Pd20Te7 (R-3, no. 148) by r²SCAN+rVV10 → volumetric mass density 10.98 g/cm^3, signed distance to the hull of all other phases (positive above) -8 meV per atom, crystal binding energy relative to isolated atoms 4.24 eV/atom, DOS at the Fermi level 0.47 per eV per atom
LaCo8Si5 (I4/mcm) by DFT (r2SCAN) → volumetric mass density 7.14 g/cm^3, signed distance to the hull of all other phases (positive above) 33 meV per atom, crystal binding energy relative to isolated atoms 5.06 eV/atom, DOS at the Fermi level 0.35 per eV per atom